[PBE0-D3(BJ)//ωB97X-D3(BJ)] the gas-phase dissociation GeMe3(dmp) → GeMe2(dmp) + CH3, dmp: 3-dimethylaminopropyl (remark: not checked against measurements): ΔE_diss(0 K) = 3.28 eV
[HSE06 hybrid DFT] zinc-blende GaP, germanium-on-phosphorus substitution (Ge(P)), net spin 1 μB at charge 0 and 0 μB at charge -1 (remark: such values missed their lab check): accepting-mode phonon energy ħΩ for charge state 0, along the 0/-1 configuration coordinate = 19 meV, energy released on relaxing charge state -1 from the equilibrium geometry of charge state 0 to its own = 0.22 eV, dimensionless Huang–Rhys coupling constant S for the defect relaxing in charge state -1 from its charge 0 geometry = 8.1, accepting-mode phonon energy ħΩ for charge state -1, along the 0/-1 configuration coordinate = 25 meV, emission FWHM at 0 K for electron capture in charge state 0 = 0.20 eV
[r²SCAN+rVV10 with HSE06 band edges] Al4Sb3As (No. 215), tantalum at an interstitial site (Ta(i)), an ordered alloy (remark: a lower state may be missing): highest stable charge state = 2 e, minimum stable charge q_min = 0.00 e
[HSE06 hybrid DFT] wurtzite GaN, platinum-on-gallium substitution (Pt(Ga)), charge +2, spin 1/2, about Cs symmetry, nucleus: Pt with 4 N at 1.96 to 1.98 Å, part of the defect and with the most spin (remark: transition-metal guests' couplings missed their lab check; the orbital term is left out, and may be large): b(¹⁹⁵Pt) (A_∥ = a_iso + 2b) = 271 MHz
[HISS] sinoite (Si2N2O), vanadium-on-silicon substitution, net spin 2 μB at charge -1 and 3 μB at charge -2 (remark: this method missed its lab check): (2-/1-) charge transition level above the VBM = 6.66 eV, (2-/1-) charge transition level below the CBM = 0.77 eV
[r2SCAN meta-GGA] amorphous In-Ga-Zn oxide (In:Ga:Zn = 5:1:6), In atom (bonded to 5 O; 3.96 Å from the defect) at interstitial H (charge +1; as a hydroxyl; nearest metals Zn at 2.4 Å, Zn at 2.4 Å, In at 2.6 Å, Ga at 2.7 Å and In at 2.9 Å) (remark: not checked against measurements; a learned potential made the glass; without the cell's charged background, about 0.2 eV higher per unit of positive charge; with the core hole its sign may differ): initial-state In 1s core-level binding energy shift relative to the In average in the defect-free film = -0.02 eV, initial-state chemical shift of the In 1s XPS binding energy from the same atom's defect-free value = 0.01 eV
[LAK with a full core hole on r²SCAN geometries] amorphous In-Ga oxide (In:Ga = 2:1), O atom (neighbours Ga at 1.84 Å (which has 5 O), In at 2.10 Å (5 O), In at 2.52 Å (7 O), In at 2.57 Å (6 O)), defect-free, quenched sample 4, 1 eV broadening, energy scale calibrated to ZnO's measured peak (remark: not checked against measurements; a learned potential made the glass): O K-edge XAS peak cross-section (1st of 4 peaks) = 1.06 Mb, σ_peak (O K-edge, 2nd of 4 peaks) = 0.86 Mb, oxygen K-edge X-ray absorption cross section at peak 3 of 4 = 0.52 Mb, cross section at the 4th of 4 maxima in the O K-edge XANES = 0.37 Mb
[DD-PBE0 on HSE06 geometries] bixbyite In2O3 (No. 206), nitrogen-on-oxygen substitution (N(O)), charge +2, spin 1/2, about C1 symmetry: sum of In atomic spin populations = 0.01 electrons, sum of N atomic spin populations = 0.64 electrons, sum of O atomic spin populations = 0.35 electrons
[LAK on r²SCAN geometries] amorphous In-Zn oxide (In:Zn = 1:2), Zn atom (bonded to 4 O; 3.44 Å from the defect) at interstitial H (charge -1; as H on metal; nearest metals Zn at 1.6 Å, Zn at 1.8 Å, Zn at 2.5 Å, In at 2.9 Å and Zn at 3.3 Å) (remark: such values missed their lab check; a learned potential made the glass; usually not the lowest form at this charge): C_Q(⁶⁷Zn) = 20.6 MHz
[r2SCAN meta-GGA] amorphous In-Ga oxide (In:Ga = 1:2), O atom (bonded to 3 Ga at 1.86 to 1.92 Å), defect-free, quenched sample 8 (remark: such values missed their lab check; a learned potential made the glass): ¹⁷O quadrupole coupling C_Q (eQV_zz/h) = 5.99 MHz, EFG asymmetry parameter η = 0.15
[rev-vdW-DF2] NH3* on dmbd-precovered Ru(10-15) (1.2 dmbd/nm²), 1.69 nm² cell, dmbd: 2,3-dimethylbutadiene: Bader charge on the adsorbate (net) = 0.11 e, adsorbate-induced work function change = -0.33 eV, highest unscaled harmonic adsorbate frequency ω_max = 3437 1/cm
[B2GP-PLYP-D3(BJ)//ωB97X-D3(BJ)] reaction AsH2(NiPr2)(g) + e⁻ → AsH(NiPr2)⁺(g) + H⁻(g) + e⁻ (remark: not checked against measurements): 0 K thermochemical threshold energy = 8.50 eV
[HISS] interstitial O near the interface of SiO2 on the polar faces of 4H-SiC, 4.9 Å into the 4H-SiC from interface 2, the C face, (000-1), of 4H-SiC against SiO2, bonded to 1 C + 2 Si at charge +2, bonded to 3 Si at charge -2, Fermi level at the VBM of 4H-SiC, against O2 molecules (remark: one site in one model; not checked against measurements): formation energy of the +2 charge state = 0.33 eV, formation energy of the +1 charge state = 0.08 eV, formation energy of the 0 charge state = 0.64 eV, formation energy of the -1 charge state = 4.54 eV, formation energy of the -2 charge state = 7.01 eV
[r2SCAN meta-GGA] Zn-on-Al substitutional defect near the amorphous Al2O3/amorphous InGaZnO4 heterointerface, 1.3 Å into the amorphous Al2O3 from interface 2, at a site bonded to 4 O (remark: one site in one model; the glass itself may hold the carrier; the same calculation in HSE06 missed its lab check): (0/-1) charge transition level above the a-InGaZnO4 VBM = 0.43 eV
[r2SCAN meta-GGA] diffusion of Bi along the fcc Rh Σ5 (310)[001] symmetric tilt GB (remark: this method missed its lab check): E_a along [001], with any defect formation energy included = 2.14 eV, E_a along [1-30], with any defect formation energy included = 2.24 eV
[HSE06 at r²SCAN's lattice] ZrSiO4 (I41/amd), vacancy of Zr next to interstitial H, charge -1, C1 symmetry: bond length r(H–O) in the defect centre = 0.974 Å, d(H···O) from the defect H to the closest acceptor it faces = 2.081 Å, bond length r(O–O) in the defect center = 1.447 Å
[r2SCAN meta-GGA] amorphous Ga2O3, Ga atom (bonded to 4 O; to 5 O without the defect; 3.94 Å from the defect) at an O vacancy with one H 3.0 Å away (charge -1; as H on metal; the missing O was bonded to 3 Ga; the metals nearest to the vacant site are Ga at 1.0 Å, Ga at 1.8 Å, Ga at 2.5 Å, Ga at 3.0 Å and Ga at 3.2 Å) (remark: such values missed their lab check; a learned potential made the glass; metals trap two of the electrons; includes a lasting rearrangement of the glass): ⁷¹Ga quadrupolar coupling constant C_Q = 15.9 MHz, EFG asymmetry parameter η = 0.84
[HSE06 hybrid DFT] Al on Ga's site with added H near the interface of amorphous SiO2 on β-Ga2O3(-201), 2.5 Å into the β-Ga2O3 from interface 1 (remark: one site in one model): net spin moment of the cell at charge +1 = 0.00 Bohr magnetons
[r2SCAN meta-GGA] tantalum carbide Ta2C (No. 164), one extra In atom, having taken the site of one C, which it pushed off: partial charge on indium from Bader analysis = -0.44 e, magnetic moment on the In atom = 0 Bohr magnetons, relaxation volume ΔV_rel = 21.8 Å^3, minimum In-Ta distance = 2.47 Å, minimum In-C distance = 2.65 Å
[PBEsol ΔSCF on HSE06 geometries] pseudomorphic Si0.5Ge0.5 on Si(001), Si atom (bonded to 3 Si at 2.35 to 2.63 Å and 1 Ge at 2.40 Å; 2.1 Å from the defect's centre; 2.1 Å into the Si0.5Ge0.5 from the interface) at a Ge vacancy (charge -2; 3.5 Å into the Si0.5Ge0.5 from the interface) in a stack (remark: atoms' shifts narrowly missed their lab check; one small model of the interface; the frozen core made Si's shifts 12% too large in test molecules): Si 2p BE shift vs. the same atom without the defect = -0.61 eV, Si 2p ΔBE, initial-state part (with defect minus without, same atom) = -0.42 eV, final-state term of ΔE_B(Si 2p) relative to the same atom in the defect-free model = -0.19 eV
[PBE0-D3(BJ)//ωB97X-D3(BJ)] gas-phase dissociative electron attachment e⁻ + Cu(OH)(iPr-amd) → Cu(OH) + iPr-amd⁻, iPr-amd: N,N'-diisopropylacetamidinato (remark: not checked against measurements): 0 K thermochemical threshold energy = 1.11 eV
[r²SCAN molecular dynamics] surface of amorphous HfO2, initially bare, where 7.5 O per nm² are each replaced by 2 Cl, recoil ejection of HfCl3 from the surface, kick along the outward normal to the group HfCl3 as a whole, which has 3 Hf-Cl bonds to the surface and whose Hf lies 1.39 Å below the highest atom, 1.19 nm² cell at 0 K, one trajectory after a recoil of 4.456 eV (remark: a learned potential made the glass): θ of ejected HfCl4 (from the normal, on clearing the surface) = 37 degrees, lateral KE of the ejected HfCl4 as it comes clear = 0.54 eV, rotational and vibrational kinetic energy of HfCl4 on leaving the surface = 0.08 eV, E_kin of the slab at the instant the ejected HfCl4 clears the surface = 0.61 eV, maximum substrate atom displacement at the moment of HfCl4 escape = 4.55 Å
[r²SCAN-D4/SMD//B3LYP-D4] Ge–O bond cleavage in Ge(OH)3-OH by H2O in the aqueous phase, 3 further explicit waters, in pure water, associative path (remark: this method missed its lab check): Gibbs energy of activation at 25 °C taken as the largest increase from the reactants or any preceding minimum = 44.1 kJ/mol, log10 k (Eyring, per bond, k in s⁻¹, 25 °C, pure water) = 5.1
[HSE06-D3//r²SCAN+rVV10] C2H6(ads) on bare β-phase Si3N4(0001), coverage 0.67 per nm², reacted: split into C2H5 (on Si) and H (on N), 1 C-H bond opened (remark: not checked against measurements; the surface is metastable, as it has a lower form; other products may be lower): reactive adsorption energy E_ads vs. gas-phase adsorbate (more negative = stronger binding) = -2.12 eV